Simulation summary

At the r²SCAN+rVV10 level, the reaction Zr* + 4 F* + 3 CF3COOH(g) → Zr vacancy + ZrF(CF3COO)3(g) + 3 HF(g) at a top Zr atom (originally bonded to 6 F) on β-ZrF4 (100) facet (1.54 nm² cell) (remark: this method missed its lab check on which materials etch) shows a net reaction energy per atom removed of 3.99 eV.
At the ωB97X-V level, the transition state of the gas-phase reaction MoOF4 + SiH3OH → Mo(OSiH3)(OH)F4 (singlet path; second reactant: a molecular model of a lone silanol, in its smallest model; surface modeled: silica) shows a H-O distance (breaking bond) of 1.30 Å, a bond order (Mayer) of the H–O bond undergoing cleavage of 0.32, a length of the developing molybdenum–oxygen bond of 2.05 Å, a MBO(Mo···O) for the bond being formed of 0.66, a length of the developing hydrogen–oxygen bond of 1.15 Å and a MBO(H···O) for the bond being formed of 0.56.
At the ωB97M-V/SMD//B3LYP-D4 level, the aqueous cleavage of the Si-N bond of Si(NHSiH3)2F-NHSiH3 (a cluster model of silicon nitride) by H2O2 (keeping its O-O bond) (3 further explicit waters, etchant at 1 mol/L, associative path) (remark: this method missed its lab check) shows a ΔE_el of the Si–N bond-breaking transition state TS3 vs. separated reactants of -21.8 kJ mol⁻¹ and an electronic energy of the product complex relative to the isolated reactants of -68.7 kJ mol⁻¹.
At the DFT (r2SCAN) level, an isolated [111] nanowire with a diameter of 0.81 nm, made of iridium (Ir) (Fm-3m) (24 atoms per repeat) (remark: magnetic here, unlike the bulk, perhaps spuriously; functionals differ widely on its moments; another spin state competes) shows a Fermi-level DOS per atom of 1.04 states/(eV atom).
At the rev-vdW-DF2 level, CHNH adsorbed on Al/Co-terminated CoAl(110) shows an adsorbate N–H bond length of 1.03 Å.
According to transition-state theory on ωB97M-V//r²SCAN+rVV10, the reaction NH2* + CF3C2H4SH → C3H4F3S* + NH3 on a-Si3N4 with an areal density of 4.3 per nm² for NH2 and 4.3 per nm² for NH (1.16 nm² cell, gas at 10 Pa) (remark: r2SCAN+rVV10 missed its lab check on sticking probabilities; its edge-sharing tetrahedra may be unusually reactive; one patch of a glass that a learned potential made; the slab has a lower form) has an activation energy of the reaction from the adsorbed state, from the local Arrhenius slope at 250 °C of 1.02 eV, a log10(k/s⁻¹) from the adsorbed state at 250 °C of 1.9, a log10 of the rate constant of the reverse reaction in s⁻¹ at 250 °C of 0.7 and a log10 of the reactive uptake coefficient at 250 °C of -9.2.
At the DFT (r2SCAN) level, an O atom (neighbours Ga at 1.86 Å (which has 3 O), In at 2.18 Å (5 O), In at 2.19 Å (5 O); 3.08 Å from the defect) at an O vacancy (charge +1; the missing O was bonded to 1 In, 1 Ga and 1 Zn; nearest metals Ga at 1.7 Å, Zn at 2.1 Å, In at 2.4 Å, Zn at 3.0 Å and Ga at 3.5 Å) in amorphous InGaZnO4 (remark: a learned potential made the glass; this form is never the stable one in HSE06) shows a s contribution to the local spin moment in the PAW sphere of 0.006 electrons and an atomic p spin population (PAW sphere) of 0.054 electrons.
According to r²SCAN+rVV10, polar orthorhombic HfO2 (space group Pca2_1) with 3.12% of the cations replaced by Al and 3.12% by Ta (stress-free, one quasi-random Hf30AlTaO64 cell) (remark: not checked against measurements) has a bulk modulus K (VRH) of 219 GPa and a modulus of rigidity (Hill average) of 117 GPa.